First-principles data

At the r2SCAN meta-GGA level, MnPdPtGa (space group I-4m2, tetragonal) shows a magnitude of the spin contribution to the manganese magnetic moment in the presence of SOC of 4.04 μ_B.

At the r2SCAN meta-GGA level, Tl3(CO3)F (space group P63/m, hexagonal) shows an energy separation ΔE to the next valence band of 0.00 eV.

At the r2SCAN meta-GGA level, HfGa2Al3 (space group P-4m2, tetragonal) shows an EFG V_zz (Hf) of -16.9 ×10²¹ V/m², an electric field gradient asymmetry η at the hafnium nucleus of 0.00, a magnitude of the Hf quadrupole coupling constant of 1379 MHz, a highest Hf NQR frequency of 296 MHz, an EFG V_zz (Ga) of 8.51 ×10²¹ V/m² and an electric field gradient asymmetry η at the gallium nucleus of 0.48.

According to r2SCAN+rVV10 shifted to the HSE06 gap, K2CaCd2S4 (space group C2/m, monoclinic) has a refractive index along the c axis at 589 nm of 2.17, a n_b(589 nm) of 2.20 and a refractive index n at 589 nm for polarisation normal to (100) of 2.23.

At the r2SCAN meta-GGA level, CaPd5In7 (space group Imm2, orthorhombic) shows a DOS at the Fermi level of 0.40 per eV per atom.

According to r2SCAN+rVV10, Cs3GeAsSe5 (space group P21/c, monoclinic) has a CBM effective mass of 1.60 mₑ.

According to r2SCAN meta-GGA, CsTeF5 (caesium pentafluorotellurate(IV)) (space group Pnma, orthorhombic) has a shortest Te–F bond length of 1.90 Å and a shortest Cs–F bond length of 3.07 Å.

At the r2SCAN+rVV10 shifted to the HSE06 gap level, KHgAuSe2 (space group P2/c, monoclinic) shows a long-wavelength index of refraction of 2.52, an ion-clamped dielectric constant of 6.37, a refractive index at 589 nm of 2.79, an optical birefringence (λ → ∞) of 0.176, a birefringence (λ = 589 nm) of 0.308 and an E_onset (direct absorption, α = 1/μm) of 2.63 eV.

At the r2SCAN meta-GGA level, CmHP4O12 (space group P-1) shows a number of electrons in occupied 6d states per curium atom of 1.1, an ε_6d − E_VBM (Cm, occupied states) of -4.20 eV, a number of electrons in occupied 5f states per curium atom of 7.1, an ε_5f − E_VBM (Cm, occupied states) of -0.44 eV, a H 1s orbital occupancy per atom of 0.3 and a VBM-referenced center of mass of the occupied H 1s partial DOS of -8.35 eV.

At the r2SCAN meta-GGA level, Er3CuSiS7 (space group P63, hexagonal) shows a shear modulus G of 37.2 GPa, an E-modulus of 95.5 GPa, a Poisson's ratio of 0.29, a D_calc of 5.77 g/cc, a bulk modulus −V(∂P/∂V) of 72.1 GPa and a universal anisotropy index A^U of 0.78. Experimentally, it has a density of 5.785 g/cm³ (hexagonal, calculated from X-ray cell).

At the r2SCAN meta-GGA level, Sc3PdO (space group Cmcm, orthorhombic) shows an interband ε_2 at 0.5 eV of 64, an interband ε_2 at 0.75 eV of 28, an interband ε_2 at 1 eV of 25, an interband ε_2 at 1.25 eV of 26, an interband ε_2 at 1.5 eV of 21 and an interband ε_2 at 2 eV of 13.

At the r2SCAN meta-GGA level, Ti4AsTe5 (space group C2/m, monoclinic) shows a theoretical energy band gap of 0.00 eV.

At the r2SCAN+rVV10 level, NOBr (nitrosyl bromide) (space group P21/c, monoclinic) shows a CBM effective mass of 2.10 mₑ.

According to r2SCAN+rVV10, Y2PdTe (space group Cmcm, orthorhombic) has a shortest Y–Pd bond length of 2.84 Å and a shortest Y–Te bond length of 3.09 Å.

According to r2SCAN meta-GGA, LaAu4GaAl8 (space group I4/mmm, tetragonal) has a La 5d partial density of states at the Fermi level per eV per La atom of 0.53, a La 4f partial density of states at the Fermi level per eV per La atom of 0.097, an Au 5d partial density of states at the Fermi level per eV per Au atom of 0.052, a Ga 4s partial density of states at the Fermi level per eV per Ga atom of 0.022, a Ga 4p partial density of states at the Fermi level per eV per Ga atom of 0.28 and an Al 3p partial density of states at the Fermi level per eV per Al atom of 0.25.

At the r2SCAN+U level, CaY2VO6 (space group P1, triclinic) shows an elastic constant C45 of -0.6 GPa, an elastic constant C46 of -11.1 GPa and an elastic constant C56 of -3.0 GPa.

According to r2SCAN+rVV10, La4ThP5 (space group I4/m, tetragonal) has an E_f of -1.83 eV/atom.

At the r2SCAN meta-GGA level, Li4SnSe4 (space group Pnma, orthorhombic) shows a hole effective mass along c of 0.47 mₑ, an effective mass of holes in the b direction of 2.0 mₑ and a hole effective mass along the a axis of 2.3 mₑ.

At the r2SCAN meta-GGA level, Pa2AgAl3 (space group P63/mmc, hexagonal) shows a DOS at E_F with SOC of 0.92 per eV per atom.

At the r2SCAN+rVV10 shifted to the HSE06 gap level, PbLu2Te4 (space group P2/m, monoclinic) shows a long-wavelength index of refraction of 3.05, an ion-clamped dielectric constant of 9.33, a refractive index at 589 nm of 3.58, an optical birefringence (λ → ∞) of 0.086, a birefringence (λ = 589 nm) of 0.169 and an E_onset (direct absorption, α = 1/μm) of 2.35 eV.

At the r2SCAN meta-GGA level, EuMoO4F (space group P21/c, monoclinic) shows an average volume per atom of 14.6 Å3/atom.

At the r2SCAN meta-GGA level, YRhIrIn (space group F-43m, cubic) shows a L* value of 74, a color coordinate a* of 4, a b* value of 2 and a CIELAB chroma C* of 4.

According to r2SCAN meta-GGA, SmMn6Sn6 (space group P6/mmm, hexagonal) has an E_f of -0.20 eV/atom.

According to r2SCAN+U, Li2SrMnCl6 (space group R3) has a site-projected magnetic moment of Mn of 4.52 μ_B.

According to r2SCAN meta-GGA, Ca3Mg (space group P63/mmc) has a site-projected magnetic moment of Mg of 0.05 μ_B.

According to r2SCAN meta-GGA, MnFe (space group Pmmn, orthorhombic) has an E_f of 0.05 eV/atom.

According to r2SCAN meta-GGA, ZnGeN2 (zinc germanium dinitride) (space group I-42d, tetragonal) has a shear modulus G of 103 GPa, an E-modulus of 261 GPa, a Poisson's ratio of 0.27, a D_calc of 6.09 g/cc, a bulk modulus −V(∂P/∂V) of 187 GPa and a universal anisotropy index A^U of 1.0.

According to r2SCAN+U, Ag2CuF6 (space group P21/c) has a largest sphere-integrated spin magnetic moment of 0.76 μ_B and an energy of the lowest competing magnetic order relative to the lowest altermagnetic order of -3.5 meV per magnetic atom.

At the r2SCAN+rVV10 level, Na2MgUTe4 (space group P2/m, monoclinic) shows a magnitude of the spin contribution to the uranium magnetic moment in the presence of SOC of 2.05 μ_B and a total m_s (with SOC) of 1.93 μB per formula unit.

According to r2SCAN meta-GGA, ThGe2 (thorium digermanide) (space group Cmmm, orthorhombic) has a ⟨q_Bader⟩(Th) of 1.70 e and a ⟨q_Bader⟩(Ge) of -0.85 e.

According to r2SCAN meta-GGA, Pt2Cu5Ga (space group Pbam, orthorhombic) has a DOS at E_F with SOC of 0.22 per eV per atom.

At the r2SCAN+U+rVV10 level, Rb3MnBr5 (space group I4/mcm, tetragonal) shows an E(VB) − E(VB−1) in the spin channel of the valence-band maximum of 0.00 eV.